Computed values

Crystal; Space group; System; Functional; Remark; Result
ZrBr₂Cl; Amm2; -; rev-vdW-DF2; -; density of states within about 0.4 eV of the Fermi energy 0.653 states/eV per atom
CoAu₂Cu₃Sn₆; P3m1; neutral copper vacancy defect (next to 1 Au, 1 Cu and 6 Sn), 36-atom host supercell; DFT (LDA); -; density of states within about 0.4 eV of the Fermi energy 0.464 states/eV per atom
Li₅ZnCu; C2; -; DFT-r2SCAN; -; density of states within about 0.4 eV of the Fermi energy 0.347 states/eV per atom
A15 Ta₃Au; -; rhenium substituting for gold, sublattice concentration 1/8; DFT-PBEsol; -; density of states within about 0.4 eV of the Fermi energy 0.994 states/eV per atom
Fe7B3; P63mc; -; DFT-PBEsol; -; "density of states within about 0.4 eV of the Fermi energy 0.894 states/eV per atom; spin polarization near the Fermi level -10.09 %; maximum local spin moment 1.796 Bohr magnetons"
A15 Nb₃Ge; -; rhodium substituting for germanium, sublattice concentration 1/8; r²SCAN-L; -; density of states within about 0.4 eV of the Fermi energy 0.993 states/eV per atom
W11Mo5; Pm; neutral W vacancy (site 1 of 8), 32-atom cell; DFT-r2SCAN; -; density of states within about 0.4 eV of the Fermi energy 0.474 states/eV per atom
PdTe; R3m; neutral Te vacancy, 30-atom cell; DFT-PBEsol; -; density of states within about 0.4 eV of the Fermi energy 0.457 states/eV per atom
Ca₂Ag₄Zn₃Al; P4̄m2; -; r²SCAN+SOC; doubtful; density of states within about 0.4 eV of the Fermi energy 0.397 states/eV per atom
K2NiF4-type Sr₂RuO₄; -; -; HSEsol; -; density of states within about 0.4 eV of the Fermi energy 0.355 states/eV per atom
Hf₄Zr₃C₂N₅; Cm; -; DFT-PBEsol; -; density of states within about 0.4 eV of the Fermi energy 0.273 states/eV per atom
CuGa₅O₈; F4̄3m; neutral gallium vacancy defect (6-fold site), 28-atom host supercell; DFT-r2SCAN; -; "density of states within about 0.4 eV of the Fermi energy 0.144 states/eV per atom; spin polarization near the Fermi level -91.25 %; net spin magnetisation per cell 3 Bohr magnetons; maximum local spin moment 0.825 Bohr magnetons"
FeNiGa6; Pmn21; -; DFT-HSE06; -; density of states within about 0.4 eV of the Fermi energy 0.216 states/eV per atom
MoAs2; C2/m; Ca substituting for Mo, 25% Ca; DFT (LDA); -; density of states within about 0.4 eV of the Fermi energy 0.340 states/eV per atom
PdPtCo2Ge2; P4mm; -; HSE12s; -; "density of states within about 0.4 eV of the Fermi energy 0.290 states/eV per atom; spin polarization near the Fermi level -11.92 %; maximum local spin moment 1.824 Bohr magnetons"
Mo3Ir; Pm-3n; Sr substituting for Ir, 1 in 8; DFT-r2SCAN; -; density of states within about 0.4 eV of the Fermi energy 1.044 states/eV per atom
ZrIBr₂; Amm2; tellurium substituting for bromine (site 1 of 3), sublattice concentration 1/16; rVV10; -; density of states within about 0.4 eV of the Fermi energy 0.419 states/eV per atom
MnRhIrSi; F-43m; -; DFT-r2SCAN; -; "density of states within about 0.4 eV of the Fermi energy 0.260 states/eV per atom; spin polarization near the Fermi level 63.28 %; maximum local spin moment 3.867 Bohr magnetons"
NbMo₃S₂Se₆; P3m1; neutral molybdenum vacancy defect (site 3 of 3), 36-atom host supercell; GFN1-xTB (tight binding); doubtful: it relaxed to a cell whose proportions differ from the given one's by over 8%; density of states within about 0.4 eV of the Fermi energy 0.607 states/eV per atom
ordered Mg₀.₇₅Zn₀.₂₅Cu₂; Cm; platinum substituting for copper (site 3 of 4), sublattice concentration 1/24; DFT-HSE06; -; density of states within about 0.4 eV of the Fermi energy 0.280 states/eV per atom
CoSn₂; I4/mcm; ruthenium substituting for cobalt, sublattice concentration 1/8; r²SCAN+rVV10; -; density of states within about 0.4 eV of the Fermi energy 0.504 states/eV per atom
PtTe; R-3m; -; HSE06+D3(BJ); -; density of states within about 0.4 eV of the Fermi energy 0.374 states/eV per atom
Ga; Cmcm; (110)-oriented surface, thickness t = 7.9 Å; DFT-PBEsol; -; density of states within about 0.4 eV of the Fermi energy 0.357 states/eV per atom
V₆RhCo; Pm3̄; iridium substituting for cobalt, sublattice concentration 1/4; AM05; -; density of states within about 0.4 eV of the Fermi energy 1.014 states/eV per atom